Holes in Ba7SrTi8O24 (I4mm) was studied in HSE06 + spin-orbit coupling, where its Seebeck coefficient at 900 K and a carrier concentration of 1e+18 cm⁻³ equals 748 μV/K, its Seebeck coefficient at 900 K and a carrier concentration of 1e+19 cm⁻³ equals 550 μV/K, its Seebeck coefficient at 900 K and a carrier concentration of 1e+20 cm⁻³ equals 352 μV/K and its Seebeck coefficient at 900 K and a carrier concentration of 1e+21 cm⁻³ equals 159 μV/K.

Within HSE06 + spin-orbit coupling, negative charge carriers (e⁻) in YAgSe<sub>2</sub> (P2<sub>1</sub>2<sub>1</sub>2<sub>1</sub>) is found to have a Seebeck coefficient at 900 K and a carrier concentration of 1e+18 cm⁻³ of -696 μV/K, a Seebeck coefficient at 900 K and a carrier concentration of 1e+19 cm⁻³ of -498 μV/K, a Seebeck coefficient at 900 K and a carrier concentration of 1e+20 cm⁻³ of -302 μV/K and a Seebeck coefficient at 900 K and a carrier concentration of 1e+21 cm⁻³ of -129 μV/K.